First-principles data

Compound  Space group  System  Functional  Remark  Defect formation energy [eV]
Sc₅NCl₈  C2/m  neutral Sc-site vacancy (V_Sc) (6-fold site), pure-element reservoirs, 28-atom supercell  DFT-HSE06  doubtful: it includes the strain energy of another functional's geometry  1.1
Co₃SnGe₂  P6/mmm  neutral Sn-site vacancy (V_Sn), pure-element reservoirs, 36-atom supercell  SOGGA  doubtful: it includes the strain energy of another functional's geometry  4.0
Y3Pt8Cu  Cm  neutral Cu-on-Pt antisite (site 1 of 4), 36-atom cell, from the pure elements  PET-MAD-S 1.6 (machine-learned potential)  -  0.7
Al₄CuRu  P4/mmm  neutral Cu-site vacancy (V_Cu), +0.75% biaxial (001) strain, 24-atom supercell, elemental reference states  DFT-PBEsol  doubtful  1.0
MoWNbTa  Cmm2  neutral Nb antisite on the Mo site (Nb_Mo), pure-element reservoirs, 36-atom supercell  DFT-r2SCAN  -  0.1
Au2CuSn3  P312  neutral Cu vacancy, 36-atom cell, from the pure elements  SCAN+rVV10  doubtful: it includes the strain energy of another functional's geometry  0.2
BiInPt₂Hf₂  I4̄2d  neutral Bi antisite on the Pt site (Bi_Pt), pure-element reservoirs, 24-atom supercell  DFT-PBEsol  -  5.9
ZnFr₂Te₂  C2/c  neutral interstitial H (Hᵢ), pure-element reservoirs, 30-atom supercell  DFT-r2SCAN  -  2.0
monazite-type calcium sulphate  -  neutral O-site vacancy (V_O) (site 1 of 4), pure-element reservoirs, 24-atom supercell  DFT-PBEsol  -  3.1
Al₈HfSc₃  P3m1  neutral Sc-site vacancy (V_Sc) (next to 12 Al, 1 Hf and 3 Sc), pure-element reservoirs, 36-atom supercell  DFT-r2SCAN  -  2.9
GaAu₂Ti  P4/mmm  neutral Ga antisite on the Au site (Ga_Au), pure-element reservoirs, 32-atom supercell  DFT-r2SCAN  doubtful: it includes the strain energy of another functional's geometry  0.4
Ti2B3  Cmcm  neutral B interstitial, 50-atom cell, B-rich  DFT-PBEsol  -  2.7
Ni₆ScP₄  P6̄m2  neutral Ni-site vacancy (V_Ni) (11-fold site), pure-element reservoirs, 33-atom supercell  DFT-PBEsol  -  1.3
Al₃Cu₂Ti  Pm  neutral Cu-site vacancy (V_Cu) (9-fold site), pure-element reservoirs, 24-atom supercell  PET-MAD-S 1.6 (machine-learned potential)  -  0.7
Ni₉Ge₂As  P4/mmm  neutral As-site vacancy (V_As), pure-element reservoirs, 48-atom supercell  DFT (LDA)  doubtful: it includes the strain energy of another functional's geometry  2.9
SnIr₂Ba₂Si  P4mm  neutral Ba-site vacancy (V_Ba) (next to 4 Ir and 4 Sn), pure-element reservoirs, 24-atom supercell  vdW-DF-C09  doubtful: it includes the strain energy of another functional's geometry  2.0
TaSi₃C₄  Amm2  neutral Ta-site vacancy (V_Ta), pure-element reservoirs, 32-atom supercell  DFT-r2SCAN  -  2.2
SrCu2Al3  Cmcm  neutral Cu interstitial, 24-atom cell, from the pure elements  r²SCAN+SOC  doubtful: it includes the strain energy of another functional's geometry  1.7
La2Ni3GaGe4  P-4m2  neutral Ga-on-La antisite, 30-atom cell, from the pure elements  GAM  doubtful: it includes the strain energy of another functional's geometry  2.9
PtCaAs  P6̄m2  neutral Pt antisite on the As site (Pt_As) (site 2 of 2), pure-element reservoirs, 36-atom supercell  DFT-PBEsol  -  1.7
Pd₈Pt₄Ba  C2/m  neutral Pd-site vacancy (V_Pd) (10-fold site), pure-element reservoirs, 26-atom supercell  DFT (LDA)  doubtful: it includes the strain energy of another functional's geometry  1.5
ordered Si₀.₅Ge₀.₂₅Sn₀.₂₅  P1  neutral interstitial Cu (Cuᵢ), pure-element reservoirs, 32-atom supercell  r²SCAN+SOC  doubtful: it includes the strain energy of another functional's geometry  1.3
GaMg₃Ca₂  R3̄m  neutral Ga antisite on the Mg site (Ga_Mg), pure-element reservoirs, 24-atom supercell  AM05  doubtful: it includes the strain energy of another functional's geometry  -0.6
Ga₂In₂STe₃  R3m  neutral Ga antisite on the Te site (Ga_Te) (next to 6 Ga), pure-element reservoirs, 32-atom supercell  DFT-r2SCAN  doubtful  0.9